DFT results

Crystal; System; Method; Remark; Fermi level above the 4H-SiC VBM at which charge states 0 and -1 have equal formation energy [eV]; Fermi level above the 4H-SiC VBM at which charge states -1 and -2 have equal formation energy [eV]
oxygen interstitial (O_i) in the vicinity of the SiO₂–4H-SiC(112̄0) interface; 0.0 Å from interface 1 in a-SiO₂, bonded to 3 Si for q = +2 and to 2 Si for q = -2; TASK; "one site in one model; a metastable level in HSE06; the defect moves or rebonds away from this site; the same calculation in HSE06 missed its lab check"; 2.71; 1.55